[r²SCAN] Mn5B2As in I4/mcm: smallest boron–boron separation d_min = 1.88 Å, minimum manganese–boron bond distance d_min = 2.18 Å, minimum manganese–arsenic bond distance d_min = 2.44 Å
[r²SCAN] CoNi2CuAl4 in R-3m: intraband plasma frequency = 4.76 eV, rms Fermi velocity ⟨v_F²⟩^(1/2) = 6.59 ×10⁵ m/s, figure of merit ρ0λ = 15.0 ×10⁻¹⁶ Ω m², lowest Drude plasma frequency = 3.20 eV, plasma frequency along the direction where it is highest = 5.37 eV, product of resistivity and electron mean free path along the most favourable axis = 11.5 ×10⁻¹⁶ Ω m²
[r²SCAN] Ti3CoNi2 in P4/mmm: electron occupation of the 3d subshell per titanium atom = 2.9, normalized first moment of the occupied Ti 3d projected density of states about EF = -2.28 eV, electron occupation of the 3d subshell per cobalt atom = 7.8, normalized first moment of the occupied Co 3d projected density of states about EF = -2.67 eV, electron occupation of the 3d subshell per nickel atom = 8.8, normalized first moment of the occupied Ni 3d projected density of states about EF = -2.49 eV
[r²SCAN] CoNi6Al in P4/mmm: cell volume per atom = 10.8 Å³/atom
[r2SCAN+rVV10] Ca6PtSb2 in P-62m: total spin magnetization with SOC = 0.59 μB per formula unit
[r2SCAN+rVV10] C6H8Cl2CuN2 in C2/m: absolute value of the nuclear quadrupole coupling constant of copper = 55.1 MHz, highest-frequency Cu NQR line = 28.0 MHz
[r²SCAN] Ca3MgAu3 in Cmcm: average partial charge on calcium by Bader partitioning = 1.39 e, average partial charge on magnesium by Bader partitioning = 1.24 e, average partial charge on gold by Bader partitioning = -1.80 e
[r2SCAN shifted to the HSE06 gap] KBeP in Pnma: index of refraction along a at a wavelength of 589 nm = 2.32, real part of the refractive index for E ∥ b at 589 nm = 2.84, refractive index along the c axis at 589 nm = 2.47
[r2SCAN+rVV10] Rb2AmCl5 in Pnma: average partial charge on rubidium by Bader partitioning = 0.86 e, average partial charge on americium by Bader partitioning = 2.03 e, average partial charge on chlorine by Bader partitioning = -0.75 e
[r2SCAN+rVV10] C6H10O5 in C2: E_form = -0.56 eV/atom
[r²SCAN] Mg3AgZn in Pmmn: spectral reflectance R(λ) at 450 nm = 80 %, spectral reflectance R(λ) at 550 nm = 81 %, spectral reflectance R(λ) at 633 nm = 79 %, spectral reflectance R(λ) at 650 nm = 79 %
[r²SCAN] CuIn2Se3I in Cm: r2SCAN Eg w/o SOC = 0.55 eV
[r²SCAN] Sc4Rh2Cu3 in C2/m: C_abs/V of a small sphere in water (400–700 nm) = 19 μm²/μm³, C_abs/V of a small sphere in water (700–1350 nm) = 5.9 μm²/μm³
[r²SCAN] ScZrPdCu in F-43m: free-carrier plasma energy without interband screening = 3.96 eV, energy of the lowest-lying plasmon = 12.83 eV, Q_LSP (−ε′/ε″) at 633 nm = 0.55, solar absorptance at zero transmittance = 41 %, luminous transmittance T_lum for a 10 nm thin film = 49 %, mean imaginary dielectric constant ε₂ due to interband transitions at wavelengths of 800 to 2500 nm = 32
[r²SCAN] SrTe2O5 in P2_1/c: ∂Eg/∂p = -76.9 meV/GPa, theoretical bandgap volume deformation potential αV = 1.80 eV, theoretical volume deformation potential of the minimum direct band gap = 1.80 eV, bulk modulus = 23.4 GPa
[r²SCAN] FePt15Zn4 in P4/mmm: E_form = -0.36 eV/atom
[r²SCAN] TiPd14Ag in P4/mmm: intraband plasma frequency = 4.46 eV, rms Fermi velocity ⟨v_F²⟩^(1/2) = 3.49 ×10⁵ m/s, figure of merit ρ0λ = 10.4 ×10⁻¹⁶ Ω m², lowest Drude plasma frequency = 3.89 eV, plasma frequency along the direction where it is highest = 4.73 eV, product of resistivity and electron mean free path along the most favourable axis = 9.64 ×10⁻¹⁶ Ω m²
[r2SCAN+U] Sr2NiRhO5 in Cc: minimum nickel–oxygen bond distance d_min = 1.87 Å, minimum rhodium–oxygen bond distance d_min = 2.00 Å, minimum strontium–oxygen bond distance d_min = 2.43 Å
[r2SCAN+rVV10] Ca4Rh2CuZn in P-6m2: real dielectric function ε1(633 nm) = -2.8, imaginary permittivity ε″ at 633 nm = 12
[r²SCAN] ScHf3Rh4 in Pmmm: C_abs/V of a small sphere in water (400–700 nm) = 20 μm²/μm³, C_abs/V of a small sphere in water (700–1350 nm) = 6.7 μm²/μm³
[r²SCAN] Y2Ni3ZnGa4 in P-4m2: minimum nickel–gallium bond distance d_min = 2.33 Å, minimum zinc–gallium bond distance d_min = 2.47 Å, minimum yttrium–nickel bond distance d_min = 3.08 Å
[r2SCAN+rVV10 shifted to the HSE06 gap] Rb2Nd2ZrSe6 in C2/m (remark: 4f levels left out): theoretical absorption threshold measured from the band-gap energy = 0.63 eV, photon energy hν at the 10 per micron onset of direct absorption = 2.97 eV, direct absorption coefficient at 589 nm = 0.00 per μm, photovoltaic efficiency limit of a 0.5 μm film from direct optical transitions = 5.0 %
[r²SCAN] Au2Zn in P6_3/mmc: minimum gold–zinc bond distance d_min = 2.59 Å, smallest gold–gold separation d_min = 2.82 Å
[r²SCAN] ZrTi2N4 in Cmcm: elastic shear modulus = 167 GPa, elastic modulus = 413 GPa, Poisson coefficient = 0.23, density ρ = 5.56 g/cc, bulk modulus = 258 GPa, universal anisotropic index = 0.29